Computed values

KInSb3P [Pnma] was studied in r2SCAN, where its elastic shear modulus equals 14 GPa and its modulus of elasticity in tension equals 36 GPa.
Within HSE06, anti-bixbyite Mg3N2 is found to have a theoretical direct gap Eg^dir of 2.78 eV, a ρ of 2.75 g/cc and an energy relative to competing phases of -331 meV per atom. Experiment gives Mg3N2 (Ia-3) a band gap of 2.8 eV (anti-bixbyite) and a density of 2.712 g/cm³ (Mn2O3 type).